Simulation summary

[HISS] a-InGaZnO4:F_i, fluoride when the charge is -1, F bridging Ga, Zn and Zn at 1.93, 2.01 and 2.29 Å respectively, Fermi level at the CB minimum, chemical potential set by ½F2 (remark: a learned potential made the glass; not checked against measurements; one site in one model): charged-state formation energy (q = -1) = -4.19 eV